| crystal | space group | case | theory | remark | result |
|---|---|---|---|---|---|
| V2AlC | P63/mmc | Al diffusion via vacancies, diffusion of the material's own atoms | HSE06 on r2SCAN geometries | not checked against measurements; a hybrid on so coarse a k-mesh is unreliable in a metal; activation energies built on it missed their lab check | E_m in the (001) plane 0.75 eV |
| Cu3Au | Pm-3m | slip by 1/2[1-10] on (111), between atomic planes 2.22 Å apart, under 3% tensile strain along the plane's normal, counting the work against that constant stress | PBEsol on r2SCAN geometries | not checked against measurements | unstable stacking fault energy γ_usf with relaxation only normal to the slip plane 415 mJ/m²; generalized stacking fault energy (GSFE) at the end of the slip path, relaxed only normal to the fault plane 110 mJ/m² |
| reaction Si(SiH3)F(g) + e⁻ → SiF(g) + SiH3⁺(g) + 2e⁻ | - | - | CCSD(T)//ωB97X-D3(BJ) | not checked against measurements | E_th (thermochemical, 0 K) 10.48 eV |
| CF2 adsorbed on bare CoSi2(111), ending in a Si-Co-Si trilayer | - | coverage 0.91 per nm², reacted: split into CF (on Co and Si) and F (on Si), 1 C-F bond opened | vdW-DF2 | not checked against measurements; other products may be lower | ΔE_ads, reactive, from the gas phase (exothermic < 0) -2.93 eV |
| C | Fd-3m | [211] tensile deformation with full transverse and shear relaxation | DFT-PBEsol | - | true stress at 14% tensile strain 95.7 GPa; true stress at 14.5% tensile strain 95.6 GPa; true stress at 15% tensile strain 95.0 GPa; true stress at 15.6% tensile strain 93.3 GPa |
| neutral Ge–Si bond hydrolysis in Ge(SiH3)(OH)2–SiH3 (SiGe cluster model) in water | - | microsolvated by 3 additional waters, in pure water, associative channel | r2SCAN-D4/SMD//B3LYP-D4 | this method missed its lab check; in ωB97M-V/SMD it lies below a neighboring minimum, so is no barrier from that side | G(TS1) − ΣG(isolated reactants) at 25 °C (Ge–O bond formation and 2 H transfers) 77.3 kJ/mol; free energy at 25 °C of the third activated complex (2 hydrogen transfers) with the separated reactants taken as zero 126.2 kJ/mol |
| InGaZnO4 in a low-density amorphous state at 5.24 g/cm³ | - | O atom (neighbours Ga at 1.91 Å (which has 4 O), In at 2.18 Å (5 O), In at 2.22 Å (6 O), In at 2.23 Å (6 O)), undefected host, quenched structure no. 8 | r2SCAN ΔSCF | not checked against measurements; a learned potential made the glass | O 1s chemical shift in binding energy, referenced to the average of all O sites in the defect-free film 0.48 eV |
| Rh | Fm-3m | substitutional Hf on the Rh site at the 1/2⟨110⟩ 60° dislocation, slip vector 1/2⟨110⟩ on (111), line sense along ⟨110⟩, one defect per 8.0 Å of dislocation length | DFT-PBEsol | - | nearest-neighbor distance of Hf in the bulk 2.67 Å; Lowdin charge of Hf, bulk 0.06 e |
| Cu | Fm-3m | In-Pd pair (In on Cu's site and Pd on Cu's site), 108-site supercell, 4.41 Å apart, on lattice sites 4.37 Å apart, sharing 2 host neighbours | DFT (r2SCAN) | - | minimum Pd-Cu distance 2.56 Å; distance of the palladium atom from its nominal lattice position 0.02 Å |
| AlAs | F-43m | screw-oriented perfect dislocation, Burgers vector 1/2⟨110⟩, line along ⟨110⟩, core structure: shuffle set, in the middle of a six-membered ring, dipole array with cores 20 Å apart | DFT (r2SCAN) | the same calculation in HSE06 missed its lab check | highest occupied level relative to the bulk VBM (bulk band gap 1.81 eV) 0.25 eV; lowest unoccupied state above the bulk valence band maximum, for a bulk band gap of 1.81 eV 1.66 eV |
| a-HfO2 (6.7 OH/nm²) | - | reaction O-[C3H9Si]* + Ru(EtCp)2 → O-Ru(EtCp)* + [C3H9Si]EtCp (Ru(EtCp)2 = bis(ethylcyclopentadienyl)ruthenium) at a full inhibitor layer of (dimethylamino)trimethylsilane (bound by SiMe3(NMe2) + H* → SiC3H9* + C2H7N; 2.5 per nm²), less one molecule per cell,, 10 Pa gas pressure, 1.19 nm² cell | transition-state theory on rev-vdW-DF2//r2SCAN+rVV10 | not checked against measurements; a higher saddle may lie on the way; an unconfirmed saddle; one patch of a glass that a learned potential made; with estimated vibrations | log10(net TOF / s⁻¹) at 150 °C, without competing reactions -41.6; log10(net TOF / s⁻¹) at 250 °C, without competing reactions -34.0; log10(net TOF / s⁻¹) at 350 °C, without competing reactions -28.8 |
| MoCl4* + Zn* → MoCl3* + ZnCl* on Mo(110) predosed to 14.3 Zn per nm² | - | supercell area of 1.12 nm² | optB88-vdW//rev-vdW-DF2 | the same calculation in rev-vdW-DF2 missed its lab check on clean surfaces' barriers | E_a relative to separately adsorbed reactants 0.53 eV |
| Me-amd ligand loss from AlH(Me-amd)* to give AlH* and Me-amd* on the (111) surface of iridium | - | Me-amd: N,N'-dimethylacetamidinate | rev-vdW-DF2 | this method missed its lab check; a bond is so stretched that an adsorbate may be little more than its pieces | energy barrier for the surface reaction from the adsorbed initial state 0.69 eV |
| amorphous 1:1:4 indium-gallium-zinc oxide | - | O atom (bonded to 3 In and 1 Zn; 2.29 Å from the defect) at interstitial H (charge +1; as a hydroxyl; nearest metals Zn at 2.3 Å, Zn at 2.5 Å, Zn at 2.5 Å, In at 2.6 Å and Ga at 2.7 Å) | LAK on r2SCAN geometries | such values missed their lab check; a learned potential made the glass | C_Q (e²qQ/h) of ¹⁷O -2.27 MHz |
| NaLi5Sn4 | R3m | geometry optimized at the r²SCAN level | LAK + Boltzmann transport with a constant relaxation time | the same calculation in r2SCAN missed its lab check on Hall coefficients for a constant mean free path | ordinary Hall coefficient for B ∥ a and ω_cτ ≪ 1 at 295 K (R_H < 0 for electrons) -11.6 ×10⁻¹⁰ m³/C; ordinary weak-field Hall coefficient at 295 K with the field along the c axis (negative for electron-like carriers) -7.93 ×10⁻¹⁰ m³/C; 295 K ordinary Hall coeff. (low field, avg. over directions, − for electrons, + for holes) -10.4 ×10⁻¹⁰ m³/C |
| bare Ru(0001) | - | reaction Ru(tmm)(CO)3 → C7H5O3Ru* + H* (by C-H scission; Ru(tmm)(CO)3 = tricarbonyl(trimethylenemethane)ruthenium) at a full inhibitor layer of 1,2,4-triazole (bound by triazole → C2H3N3*; 3.8 per nm²), less one molecule per cell,, 1.57 nm² cell, gas at 10 Pa | transition-state theory on rev-vdW-DF2//r2SCAN+rVV10 | not checked against measurements; from a constrained structure, not a true saddle; the inhibitors move aside, over an unknown barrier; the top may be a constrained point on the way into the layer; with estimated vibrations | log10 of the forward rate constant from the adsorbed state (s⁻¹) at 250 °C 12.8; log10 of the reverse rate constant in s⁻¹ at 250 °C 3.7; log10 γ (γ = reaction probability per collision) at 250 °C -0.1 |
| β-Ga2O3 | - | As-for-O substitution, O site, CN = 3 (Ga), d_avg = 1.87 Å, M = 1 μB (q = +2), 0 μB (q = +1), metastable at q = +2 | HISS + one-dimensional multiphonon theory with HSE06 coupling | one charge is never the lowest (negative U); the host also self-traps holes; from an extrapolated curve; the repulsion is overstated; such values missed their lab check badly, and real capture can be far faster | hole-capture cross section of the +1 charge state at 300 K, direct multiphonon process 1.5e-20 cm² |
| wet-etch step in which aqueous HF2⁻ breaks the Si-O bond of the SiO2 cluster model Si(OH)3-OSi(OH)3 | - | no further explicit waters, etchant at 1 mol/L, associative path | DLPNO-CCSD(T)/CBS//B3LYP-D4 plus ωB97M-V/SMD solvation | this method missed its lab check; with so few waters the separated reactants lie too high, so the etchant seems too reactive | G_rel of the reactant complex (RC) at 25 °C, with the infinitely separated reactants set to zero -18.2 kJ/mol; Gibbs free energy of the first transition state (Si-F bond formation) relative to the separated reactants at 25 °C 14.6 kJ/mol; Gibbs free energy of the intermediate (adduct) relative to the separated reactants at 25 °C -2.7 kJ/mol; ΔG(separated reactants → TS2) for Si–O bond cleavage with transfer of hydrogen at 25 °C 22.8 kJ/mol; G(product complex) − G(separated reactants) at 25 °C -6.0 kJ/mol |
| borophosphosilicate glass (BPSG) with 3 B and 2 P atoms per 14 Si atoms (Si28B6P4O75 cell) | - | reaction P=O + NH3 → P(NH2)-OH of one molecule with one P=O bond, representative site with d(P=O) = 1.45 Å, nearest-neighbour O at 1.45, 1.57, 1.57 and 1.60 Å from the attacked P, =O atom bound to 1 P | r2SCAN+rVV10 | barely checked against measurements; the glass is a bond-switching model; probably about 0.2 eV too low, to judge by coupled cluster on molecules | relative TS energy ΔE_TS (w.r.t. the gas-phase reactant and guest-free glass) 1.43 eV |
| ZrO2 with the monoclinic P21/c structure and dual cation substitution by Ga (3.12%) and Ta (3.12%) | - | no applied stress, one SQS realization with cell contents Zr30GaTaO64 | r2SCAN+rVV10 | - | average low-frequency dielectric constant at constant strain 20.1; ε_min^S (static, smallest principal value) 16.4; intermediate principal low-frequency dielectric constant at constant strain, ionic plus electronic 21.1; ε_max^S (static, largest principal value) 22.7 |
| polar dissociation of an isolated GeO(OH)2 molecule to GeO(OH)⁺ and OH⁻ by electron impact | - | - | B2GP-PLYP-D3(BJ)//ωB97X-D3(BJ) | not checked against measurements | E_th (thermochemical, 0 K) 11.41 eV |
| inward hopping of O at the Si termination of C54-TiSi2(111) | - | axes a < b < c, the most weakly bound atom of an adsorbed layer of 4.4 O atoms/nm² (3 per cell), with the others left on the surface, from its most stable site on the surface to that up to 2.15 Å deep | BEEF-vdW on rescaled rev-vdW-DF2 geometries | not checked against measurements; the clean surface is partly reconstructed | overall activation energy (no ZPE) 1.50 eV |
| hydroxylated monoclinic ZrO2(-111) surface bearing 4.5 bridging OH/nm², after 1.5 OH/nm² were substituted by Cl | - | reaction OH(surface) + HCl(g) → Cl(surface) + H2O(g), 1.33 nm² supercell | rev-vdW-DF2//r2SCAN+rVV10 | not checked against measurements | average ΔE of reaction over the coverage range from zero to the present coverage -0.56 eV; mean reaction energy between 0.8 nm⁻² and this coverage -0.54 eV |
| a-SiO2 (4.1 OH/nm²) | - | reaction O-[C4H12NSi]* + HfCpCl3 → O-Hf(C5H5)Cl2* + [C4H12NSi]Cl (HfCpCl3 = trichloro(cyclopentadienyl)hafnium) at a full inhibitor layer of bis(dimethylamino)dimethylsilane (bound by SiMe2(NMe2)2 + H* → SiC4H12N* + C2H7N; 2.1 per nm²), 10 Pa gas pressure, 1.45 nm² cell | transition-state theory on rev-vdW-DF2//r2SCAN+rVV10 | not checked against measurements; one patch of a glass that a learned potential made; the slab has a lower form; with estimated vibrations | log10 of the forward rate constant from the adsorbed state (s⁻¹) at 250 °C -11.8 |
| vacancy-compensated Mg-doped zinc-blende Al0.67Sc0.33N (18.8% of cation sites substituted, 6.25% of N sites vacant) | - | no applied stress, one SQS realization with cell contents Al23Sc16Mg9N45 | DFT (r2SCAN) | not checked against measurements | cell length a 4.634 Å |
| gas-phase reaction BCl2(NHEt) → BHCl2 + HN=CHMe | - | - | transition-state theory on r2SCAN-D4//PBE0-D3(BJ) | not checked against measurements | log10 of the high-pressure-limit rate constant in s⁻¹ at 200 °C -12.8; log10 of the high-pressure-limit rate constant in s⁻¹ at 300 °C -8.3; log10 of the high-pressure-limit rate constant in s⁻¹ at 400 °C -5.1 |
| wurtzite GaN with 16.7% Sb on the cation sublattice | - | no applied stress, one SQS realization with cell contents Ga40Sb8N48 | r2SCAN+rVV10 | the gap is narrow, which makes responses unsure | average Born effective charge of Ga perpendicular to the c axis 2.81 e; mean transverse (Born) effective charge Z*_T of Ga for displacement and polarization along c 2.88 e; average Born effective charge of Sb perpendicular to the c axis 3.35 e; mean transverse (Born) effective charge Z*_T of Sb for displacement and polarization along c 3.46 e; average Born effective charge of N perpendicular to the c axis -2.90 e; mean transverse (Born) effective charge Z*_T of N for displacement and polarization along c -2.98 e |
| 2L MoS2 (parallel, AbA/AbA) | - | under -2% biaxial strain, stacking listed bottom to top, anions in uppercase | rev-vdW-DF2 | not checked against measurements; sensitive to the choice of valence shells | ΔE relative to AbA BcB stacking 66.00 meV per unit cell; van der Waals gap (distance between facing atomic planes) 3.638 Å |
| P21/c-phase HfO2 with 6.25% of cation sites La, 3.12% of cation sites Ce and 1.56% of O sites vacant to compensate charge | - | no applied stress, one SQS realization with cell contents Hf29La2CeO63 | DFT (r2SCAN) | not checked against measurements | energy relative to the polar orthorhombic Pca2_1 phase -29.1 meV per formula unit |
| F_i defect in amorphous In-Ga-Zn oxide, cation ratio In:Ga:Zn = 2:1:1 | - | fluoride site in the -1 state, F–cation distances 2.02 Å (Zn) and 2.13 Å (In), E_F at the CB edge, ref. ½F2 | DFT (r2SCAN) | a learned potential made the glass; not checked against measurements; one site in one model; includes a lasting rearrangement of the glass | E_f (q = -1) -2.81 eV |
| gas-phase dissociative ionization e⁻ + SiMe2I2 → SiMe2I⁺ + I + 2 e⁻ | - | - | CCSD(T)//ωB97X-D3(BJ) | not checked against measurements | E_th (thermochemical, 0 K) 9.88 eV |
| rearranged form of amorphous Al2O3 with F, after adsorbing 0.9 HF per nm² | - | reaction HF(g) → HF(surface, split or whole), 1.11 nm² cell | HSE06//r2SCAN+rVV10 | not checked against measurements; a rebuilt layer, which a real surface needn't reach; one patch of a glass that a learned potential made | average ΔE of reaction over the coverage range from zero to the present coverage -1.55 eV |